Simulation summary

* monoclinic ZrNbSn2Te8 (space group Pm): r²SCAN+D3(BJ) volume 31.6 Å³ per atom